| Crystal | Space group | System | Theory | Remark | Computed VBM–CBM gap [eV] | experimental value |
|---|---|---|---|---|---|---|
| La3Sr2BaN3O3 | Cm | - | SOGGA11 | - | 1.68 | - |
| orthorhombic SiS2 | Ibam | -0.5% uniaxial strain along [100] | HSE06+D3 | doubtful: the k-points may have missed a band edge, or a crossing of bands | 4.04 | - |
| CuAg7 | Fmmm | - | r2SCAN | - | 0.00 | - |
| Ti2SiGe3 | P3m1 | lattice parameters set to Sn2SiGe3 values | PBEsol+DMFT | - | 0.24 | - |
| AlNi2Ta | Fm-3m | (001) biaxial strain, ε = +1% | HSE06 | - | 0.00 | unstrained AlNi2Ta (Heusler, Fm-3m): band gap = 0 eV (a metal, no gap) |
| Al2Fe3Si | P-3m1 | - | PBEsol+DMFT | - | 0.00 | - |
| tungsten (W) | Pm-3n | (110) biaxial strain, ε = -1.2% | PBEsol | - | 0.00 | unstrained W (β, Pm-3n): band gap = 0 eV (a metal, no gap) |
| Cu2Zr8InMg | I4/mmm | - | HISS | - | 0.00 | - |